Computed values

Compound, Case, Functional, Remark, Result
amorphous Si3N4 surface carrying 4.3 × 10¹⁴ NH2/cm² and 4.3 × 10¹⁴ NH/cm², "band of the antisymmetric Si-N stretch of N bonded to three Si (mixed with the skeletal bend at Si bonded to four N and Si; one mode per cell) at the reacting site after the step N-H* + SiMe3(NMe2) → N-SiMe3* + HNMe2, 1.2 nm² cell", GGA-PBEsol, "not checked against measurements; one small patch, and a learned potential made the glass; the product may have lower forms", IR intensity per cell from the dynamic dipole normal to the surface 210 km/mol
amorphous SiO2 with 4.1 OH per nm², "band of the C-C stretch of CH3 bonded to C (mixed with the N-C stretch of CH2 bonded to C and N; the lower in wavenumber of 2 such; one mode per cell) at the reacting site before the step (O)2Hf(NEtMe)2* + H2O → (O)2Hf(NEtMe)(OH)* + HNEtMe (earlier: Hf(NEtMe)4 binds at O-H and loses NEtMe as HNEtMe, then the grafted group loses NEtMe as HNEtMe to another O-H), 1.5 nm² cell", rev-vdW-DF2, "not checked against measurements; one small patch, and a learned potential made the glass", IR intensity per cell from the dynamic dipole normal to the surface 1.4 km/mol
amorphous InGaZnO4 with 6.9 OH per nm², "band of the bend of OH bonded to Ga and In (mixed with the Ga-O stretch of OH bonded to Ga and In; the lower in wavenumber of 2 such; one mode per cell) at the reacting site after the step O-MoO2Cl* + H2O → O-MoO2(OH)* + HCl (earlier: MoO2Cl2 binds at O-H and loses Cl as HCl), 1.2 nm² cell", GGA-PBEsol, "not checked against measurements; one small patch, and a learned potential made the glass; the product may have lower forms", IR intensity per cell from the dynamic dipole normal to the surface 0.2 km/mol
W(110)-(2×1)-O with O in threefold hollows at half-monolayer coverage, "band of the skeletal bend at N bonded to two C and two W (mixed with the antisymmetric W-N stretch of N bonded to two C and two W; the lower in wavenumber of 2 such; one mode per cell) at the reacting site after the step SiMe3(NMe2) → SiMe3* + NMe2*, 1.1 nm² cell", rev-vdW-DF2, not checked against measurements; the product may have lower forms, IR intensity per cell from the dynamic dipole normal to the surface 0.0 km/mol
otherwise H-covered Si(001)-2×1, "band of the antisymmetric deformation of GeH3 bonded to Ge (mixed with the antisymmetric deformation of GeH3 bonded to Si; 3 modes per cell) at the reacting site after the step Ge2H6(g) → GeH3* + GeH3* (at neighbouring atoms of two dimers in one row (bare Si and bare Ge)), 2.4 nm² cell", r²SCAN+rVV10, not checked against measurements; the product may have lower forms, IR intensity per cell from the dynamic dipole normal to the surface 2.8 km/mol
Mo(110) (clean), "band of the symmetric Mo-N stretch of N bonded to C and three Mo (mixed with the motion of the slab's own bonds; one mode per cell) at the reacting site after the step NMe2* → NMe* + CH3* (earlier: NMe2 is adsorbed alone), 1.1 nm² cell", r²SCAN+rVV10, not checked against measurements; the product may have lower forms, IR intensity per cell from the dynamic dipole normal to the surface 0.0 km/mol
bare Rh(111), "band of the Rh-C stretch of CH2 bonded to C and Rh (one mode per cell) at the reacting site after the step ZnEt2 → ZnEt* + Et*, 1.0 nm² cell", rev-vdW-DF2, not checked against measurements; the product may have lower forms, IR intensity per cell from the dynamic dipole normal to the surface 0.0 km/mol
"AlN(0001) with a full mixed monolayer on the first-layer Al atoms (75% OH, 25% H2O)", "band of the torsion of OH2 bonded to Al (mixed with the Al-O stretch of OH bonded to Al; one mode per cell), 1.0 nm² cell", GGA-PBEsol, "not checked against measurements; the slab has an unscreened polarization field; rough, from few k-points", sum of the two in-plane components of the infrared intensity per cell 220 km/mol
Ru(0001) (clean), "band of the antisymmetric Ti-Cl stretch of Cl bonded to Ru and Ti (one mode per cell) at the reacting site after the step TiCl4 → TiCl3* + Cl*, 1.0 nm² cell", rev-vdW-DF2, not checked against measurements; the product may have lower forms, IR intensity per cell from the dynamic dipole normal to the surface 0.0 km/mol
hydroxylated monoclinic HfO2(-111) with terminal and bridging OH densities of 2.3 and 2.3 nm⁻² respectively, "band of the skeletal bend at W bonded to five F and two O (mixed with the skeletal bend at Hf bonded to F and six O; one mode per cell) at the reacting site after the step O-H* + WF6 → O-WF5* + HF, 1.3 nm² cell", rev-vdW-DF2, "not checked against measurements; other bonds also changed, which the equation doesn't show; the product may have lower forms; less sure, as it couples to atoms that were held", IR intensity per cell from the dynamic dipole normal to the surface 14 km/mol
Ir(111) (clean), "band of the bend of CH bonded to two C and Pt (mixed with the bend of CH bonded to two C and Ir; the 4th highest in wavenumber of 4 such; one mode per cell) at the reacting site after the step Pt(MeCp)Me3 → Pt(MeCp)Me2* + Me*, 1.0 nm² cell", r²SCAN+rVV10, "not checked against measurements; other bonds also changed, which the equation doesn't show; the product may have lower forms", IR intensity per cell from the dynamic dipole normal to the surface 2.0 km/mol
hydroxylated h-La2O3(0001) (10.0 OH nm⁻²), "band of the bend of OH bonded to three La (the 4th highest in wavenumber of 4 such; one mode per cell) at the reacting site before the step O-H* + HfCl4 → O-HfCl3* + HCl, 1.2 nm² cell", r²SCAN+rVV10, not checked against measurements; one of several forms of this termination, IR intensity per cell from the dynamic dipole normal to the surface 2.4 km/mol